Computed values

HSE06 gives SnGeSi8 (Imm2) (+1% uniaxial strain along [001]) a volume of 21.7 Å³ per atom.

WC predicts that Li<sub>4</sub>HF<sub>3</sub> (Pm-3m, No. 221) (+1.5% strain along [111], no Poisson relaxation) has a calculated smallest direct gap of 6.697 eV.

r2SCAN+D3(BJ) gives C<sub>9</sub>H<sub>5</sub>F<sub>3</sub>MoO<sub>3</sub> (P1, No. 1) (under an applied pressure of 4 GPa) a calculated smallest direct gap of 3.327 eV.

rSCAN gives Pt<sub>2</sub>TiW (Cmmm, No. 65) an energy of formation of -0.60 eV per atom.

r²SCAN predicts that Co<sub>3</sub>RuWTi (R3m, No. 160) has a density of states within about 0.2 eV of the Fermi level of 0.967 states/eV per atom, a spin polarisation near the Fermi level of -7.57 % and a largest spin moment on one atom of 1.727 μB.

r²SCAN predicts that trirutile lithium hexafluorotitanate ((100) in-plane biaxial strain of +2.4%, no out-of-plane cell relaxation) has a hole mass (harmonic mean over directions) of 3.831 m_e, an energy relative to the unstrained cell of 3.561 meV/atom and a mean in-plane stress, positive in tension of 2.994 GPa.

r²SCAN predicts that PdYGeSi (Cmcm, No. 63) (under biaxial strain of +0.5% in the (010) plane) has a volume of 18.7 Å³ per atom.

r²SCAN predicts that ZnAg<sub>2</sub>Mg (P4/mmm, No. 123) (remark: doubtful) has a mean Fermi velocity of 12.96 10⁵ m/s.

PBEsol predicts that Nb<sub>3</sub>Si<sub>2</sub> (P4/mbm, No. 127) has a density of states within about 0.2 eV of the Fermi level of 0.717 states/eV per atom.

r²SCAN gives LaCrO3 (R-3c) a net moment of 0.00 μB per atom.

MACE-MPA-0+D3(BJ) (machine-learned potential) gives neptunyl difluoride (R-3m, No. 166) (uniaxial strain ∥ [11-20]: +1%) a lowest optical phonon at the zone centre (negative if imaginary) of 127.5 cm⁻¹.

r2SCAN+D3(BJ) gives C<sub>8</sub>O<sub>4</sub>Te<sub>2</sub> (Pnnm, No. 58) a hole mass (harmonic mean over directions) of 0.650 m_e.

SevenNet-0 (machine-learned potential) predicts that Al<sub>5</sub>Cu<sub>3</sub>IrRu (Cm, No. 8) has a volume of 14.6 Å³ per atom.

PBEsol gives VTiO<sub>4</sub> (Pmc2<sub>1</sub>, No. 26) (in the NbVO<sub>4</sub> lattice) a longitudinal speed of sound in a polycrystal of 5.917 km/s, a transverse speed of sound in a polycrystal of 3.555 km/s and an elastic Debye temperature of 513.9 K.

PBEsol+SOC predicts that Ir<sub>3</sub>Fe (Pm-3m, No. 221) (uniaxial strain ∥ [001]: +1.6%) has a net moment of 0.00 μB per atom.

LAK gives Al<sub>2</sub>YLaO<sub>6</sub> (Imm2, No. 44) (under an applied pressure of 9 GPa) (remark: doubtful) a hole mass (harmonic mean over directions) of 1.656 m_e.